DFT results

## ordered In$_{0.8}$Al$_{0.2}$P in No. 82
r²SCAN results
net magnetic moment: 0.0 μB/atom

## BaCoPd$_4$ in No. 187
GGA-PBEsol results
net magnetic moment: 0.0 μB/atom

## Ta3C2 in R-3m
r²SCAN results
net magnetic moment: 0.0 μB/atom

## GaRuO$_4$ in No. 18
HSE results
net magnetic moment: 0.0 μB/atom

## Zr$_3$N$_4$ in No. 176
r²SCAN results
net magnetic moment: 0.0 μB/atom

## Ga$_2$TaO$_3$ in No. 63
r²SCAN results
net magnetic moment: 0.0 μB/atom

## Ru2CrScBa4O12 in P4/mmm
r²SCAN results
net magnetic moment: 0.1 μB/atom

## Ba2MgIrO6 in Fm-3m
r²SCAN results
net magnetic moment: 0.0 μB/atom